DFT results

With PET-OMat-S (machine-learned potential), we obtain for Ga5PBi3Sb (Imm2) a shear modulus (Hill average) of 23.62 GPa, a Young's modulus (Hill average) of 59.47 GPa, a Poisson's ratio (Hill average) of 0.259, a longitudinal speed of sound in a polycrystal of 3.416 km/s, a transverse speed of sound in a polycrystal of 1.949 km/s and an elastic Debye temperature of 207.2 K.

Calculations on ZrInZn2 (P4/mmm) with LAK yield a volume of 19 Å³ per atom.

With PET-OMAD-S (machine-learned potential), we obtain for CsLiSe (P4/nmm) a bulk modulus of 20 GPa.

With vdW-DF3-opt1, we obtain for LaTlS2 (R-3m) a hole mass (harmonic mean over directions) of 0.394 m_e.